Computed values

Crystal & Case & Functional & Remark & Electron impact energy at maximum σ$_{ion}$ [eV] \\
\hline
gaseous SnHF & name: fluorohydridotin & binary-encounter-Bethe (BEB) theory on G0W0 levels//ωB97X-D3(BJ) & not checked against measurements & 70 \\
gaseous Al(CH2Ph)Cl2 & name: (benzyl)dichloroaluminium & binary-encounter-Bethe (BEB) theory on G0W0 levels//ωB97X-D3(BJ) & not checked against measurements & 70 \\
gaseous GaCl2(NiPr2) & name: dichloro(diisopropylamido)gallium & binary-encounter-Bethe (BEB) theory on Hartree-Fock orbitals with an ωB97M-V threshold & not checked against measurements & 76 \\
gaseous HCOCl & name: formyl chloride & binary-encounter-Bethe (BEB) theory on G0W0 levels//ωB97X-D3(BJ) & not checked against measurements & 81 \\
gaseous PMe2(iPr) & name: isopropyldimethylphosphine & binary-encounter-Bethe (BEB) theory on G0W0 levels//ωB97X-D3(BJ) & not checked against measurements & 68 \\
gaseous InCl(AsH3) & name: (arsine)chloroindium & binary-encounter-Bethe (BEB) theory on G0W0 levels//ωB97X-D3(BJ) & not checked against measurements & 62 \\
gaseous CF2CFCF2 & name: pentafluoroallyl radical & binary-encounter-Bethe (BEB) theory on G0W0 levels//ωB97X-D3(BJ) & not checked against measurements & 110 \\
gaseous BCpMe2 & name: (cyclopentadienyl)dimethylborane & binary-encounter-Bethe (BEB) theory on G0W0 levels//ωB97X-D3(BJ) & not checked against measurements & 70 \\
gaseous CH2(SiH3)2 & name: 1,3-disilapropane & binary-encounter-Bethe (BEB) theory on G0W0 levels//ωB97X-D3(BJ) & not checked against measurements & 62 \\
gaseous Ga(SiH3)3 & name: tris(silyl)gallium & binary-encounter-Bethe (BEB) theory on G0W0 levels//ωB97X-D3(BJ) & not checked against measurements & 58 \\
gaseous BH(NMe3) & name: hydrido(trimethylamine)boron & binary-encounter-Bethe (BEB) theory on G0W0 levels//ωB97X-D3(BJ) & not checked against measurements; a ground state's spin is unsure & 68 \\
gaseous SbEtCl2 & name: dichloro(ethyl)antimony & binary-encounter-Bethe (BEB) theory on G0W0 levels//ωB97X-D3(BJ) & not checked against measurements & 66 \\
gaseous PH & name: phosphorus monohydride & binary-encounter-Bethe (BEB) theory on G0W0 levels//ωB97X-D3(BJ) & not checked against measurements & 56 \\
gaseous BMe3(thf) & name: trimethyl(tetrahydrofuran)boron & binary-encounter-Bethe (BEB) theory on G0W0 levels//ωB97X-D3(BJ) & not checked against measurements & 74 \\
gaseous NHCl & name: chlorohydridonitrogen & binary-encounter-Bethe (BEB) theory on G0W0 levels//ωB97X-D3(BJ) & not checked against measurements & 76 \\
gaseous SiH2(iPr) & name: dihydrido(isopropyl)silicon & binary-encounter-Bethe (BEB) theory on G0W0 levels//ωB97X-D3(BJ) & not checked against measurements & 66 \\
gaseous AsO2Br & name: bromodioxoarsenic & binary-encounter-Bethe (BEB) theory on G0W0 levels//ωB97X-D3(BJ) & not checked against measurements & 79 \\
gaseous InH(OMe)2 & name: hydridodimethoxoindium & binary-encounter-Bethe (BEB) theory on G0W0 levels//ωB97X-D3(BJ) & not checked against measurements & 82 \\
gaseous 2-C4F6 & name: hexafluoro-2-butyne & binary-encounter-Bethe (BEB) theory on G0W0 levels//ωB97X-D3(BJ) & not checked against measurements & 112 \\
gaseous Al(vinyl)3 & name: trivinylaluminium & binary-encounter-Bethe (BEB) theory on G0W0 levels//ωB97X-D3(BJ) & not checked against measurements & 68 \\
gaseous Ge(hmds)(OH) & name: (bis(trimethylsilyl)amido)(hydroxo)germanium & binary-encounter-Bethe (BEB) theory on Hartree-Fock orbitals with an ωB97M-V threshold & not checked against measurements & 72 \\
gaseous BFCl2 & name: dichlorofluoroborane & binary-encounter-Bethe (BEB) theory on G0W0 levels//ωB97X-D3(BJ) & not checked against measurements & 80 \\
gaseous CdI & name: cadmium monoiodide & binary-encounter-Bethe (BEB) theory on G0W0 levels//ωB97X-D3(BJ) & not checked against measurements & 56 \\
gaseous CF3CH2OH & name: 2,2,2-trifluoroethanol & binary-encounter-Bethe (BEB) theory on G0W0 levels//ωB97X-D3(BJ) & not checked against measurements & 106 \\
gaseous HMe-amd & name: N,N'-dimethylacetamidine & binary-encounter-Bethe (BEB) theory on G0W0 levels//ωB97X-D3(BJ) & not checked against measurements & 75 \\
gaseous SnH2(NMe2)2 & name: bis(dimethylamido)dihydridotin & binary-encounter-Bethe (BEB) theory on G0W0 levels//ωB97X-D3(BJ) & not checked against measurements & 70 \\
gaseous Mg(CF3)Cl & name: chloro(trifluoromethyl)magnesium & binary-encounter-Bethe (BEB) theory on G0W0 levels//ωB97X-D3(BJ) & not checked against measurements & 86 \\
gaseous GeCl3(NC4H8) & name: trichloro(pyrrolidino)germane & binary-encounter-Bethe (BEB) theory on G0W0 levels//ωB97X-D3(BJ) & not checked against measurements & 71 \\
gaseous CF3CF2CH3 & name: 1,1,1,2,2-pentafluoropropane & binary-encounter-Bethe (BEB) theory on G0W0 levels//ωB97X-D3(BJ) & not checked against measurements & 111 \\
gaseous SnMeF & name: fluoro(methyl)tin & binary-encounter-Bethe (BEB) theory on G0W0 levels//ωB97X-D3(BJ) & not checked against measurements & 72 \\
gaseous Me2S2 & name: dimethyl disulfide & binary-encounter-Bethe (BEB) theory on G0W0 levels//ωB97X-D3(BJ) & not checked against measurements & 65 \\
gaseous Ga(GeH3)Cl2 & name: dichloro(germyl)gallium & binary-encounter-Bethe (BEB) theory on G0W0 levels//ωB97X-D3(BJ) & not checked against measurements & 66 \\